First-principles data

r2SCAN meta-GGA run on CuSrSb2 in #62 finished: density = 6.14 g/cm³, energy above competing phases = 26 meV/atom, cohesive energy = 3.29 eV/atom, states at Fermi level = 0.41 per eV per atom
r2SCAN meta-GGA run on K16Na16Te16SeO47 in #1 finished: density = 3.49 g/cm³, energy above competing phases = 43 meV/atom, cohesive energy = 3.69 eV/atom
r2SCAN meta-GGA run on theta-TaN in P-6m2 finished: density = 15.03 g/cm³, energy above competing phases = 20 meV/atom, cohesive energy = 7.67 eV/atom, states at Fermi level = 0.03 per eV per atom [expt.: TaN (hexagonal, P-62m): cohesive energy = 7.8 eV per atom (atomization enthalpy at 298 K, thermochemical cycle); TaN (phase not stated): density = 13.7 g/cm³]
r2SCAN meta-GGA run on MAX-phase AlCr2C finished: density = 5.27 g/cm³, energy above competing phases = -7 meV/atom, cohesive energy = 4.68 eV/atom, states at Fermi level = 0.43 per eV per atom [expt.: density = 5.1 g/cm³]
r2SCAN meta-GGA run on In2Ti6N in #123 finished: density = 5.98 g/cm³, energy above competing phases = 34 meV/atom, cohesive energy = 4.82 eV/atom, states at Fermi level = 0.69 per eV per atom
r²SCAN+rVV10 run on YSb3Te6 in #166, no spin finished: density = 6.09 g/cm³, cohesive energy = 3.28 eV/atom
r2SCAN meta-GGA run on Al2Pd in #225 finished: density = 5.19 g/cm³, energy above competing phases = 38 meV/atom, cohesive energy = 4.40 eV/atom, states at Fermi level = 0.37 per eV per atom
r²SCAN+rVV10 run on ZnCu2SiTe2Se2 in #42 finished: density = 5.60 g/cm³, energy above competing phases = 46 meV/atom, cohesive energy = 3.45 eV/atom